Simulation summary

r²SCAN predicts that AuPt3Mg4 in P4/mmm, no. 123 has a Fermi-level density of states of 0.22 per eV per atom.
r²SCAN predicts that Zn2Li3 in R-3m, no. 166 has a Fermi-level density of states of 0.33 per eV per atom.
r²SCAN gives Sc2NbC2 in C2/c a Fermi-level density of states of 0.35 per eV per atom.
r²SCAN predicts that CuRh2MgB in P4/mmm, no. 123 has a Fermi-level density of states of 0.084 per eV per atom.
r²SCAN predicts that Ga9Zr2Y in P4/mmm, no. 123 has a Fermi-level density of states of 0.31 per eV per atom.
r²SCAN predicts that Pt2CeSi2 in P4/nmm, no. 129 has a Fermi-level density of states of 0.59 per eV per atom.
r²SCAN gives ZrIrAl5 in P4/mmm a Fermi-level density of states of 0.31 per eV per atom.
r²SCAN gives SnPt2Y in Cmcm, no. 63 a Fermi-level density of states of 0.31 per eV per atom.
r²SCAN gives Sr3Pd4Zn4 in I-43m a Fermi-level density of states of 0.60 per eV per atom.
r²SCAN predicts that Zn6PdZr2 in P-3m1, no. 164 has a Fermi-level density of states of 0.50 per eV per atom.
r²SCAN predicts that Fe8MnHf3 in R3m, no. 160 has a Fermi-level density of states of 0.37 per eV per atom.
r²SCAN gives ZrPa8S17 in C2/m, no. 12 a Fermi-level density of states of 0.66 per eV per atom.
r²SCAN predicts that Sc2Ni3Si in P63/mmc has a Fermi-level density of states of 0.45 per eV per atom.
r²SCAN gives Al4Au3PdCa2 in P-4m2, no. 115 a Fermi-level density of states of 0.45 per eV per atom.
r2SCAN+rVV10 gives Ge5AsTe4 in I4/mmm a Fermi-level density of states of 0.41 per eV per atom.
r2SCAN+rVV10 predicts that ZrInCuTeSe2 in Cmcm, no. 63 has a Fermi-level density of states of 0.026 per eV per atom.
r²SCAN gives BaIr3Zn2 in P6/mmm a Fermi-level density of states of 0.88 per eV per atom.
r²SCAN predicts that Pt2Y3Si4 in C2/m, no. 12 has a Fermi-level density of states of 0.40 per eV per atom.
r²SCAN predicts that Au2MgCa8 in C2/m, no. 12 has a Fermi-level density of states of 0.70 per eV per atom.
r²SCAN predicts that Zn8Fe4Sc in I4/mmm, no. 139 has a Fermi-level density of states of 0.59 per eV per atom.
r²SCAN gives La6Rh2C in P21/c a Fermi-level density of states of 1.04 per eV per atom.
r²SCAN predicts that ZnAg2Sr in Pnma, no. 62 has a Fermi-level density of states of 0.45 per eV per atom.
r²SCAN predicts that AuPt2Ni in P4/mmm, no. 123 has a Fermi-level density of states of 0.61 per eV per atom.
r²SCAN gives RhMg2 in I4/mmm, no. 139 a Fermi-level density of states of 0.30 per eV per atom.